DFT results

RPBE gives tantalum solute at the Σ11[1-10](113) symmetrical tilt grain boundary in face-centered cubic copper (one impurity atom per 0.85 nm²) (remark: the same calculation in r2SCAN missed its lab check) a segregation energy at the most stable site, relative to a substitutional site in bulk Cu (negative = favorable segregation) of -0.21 eV.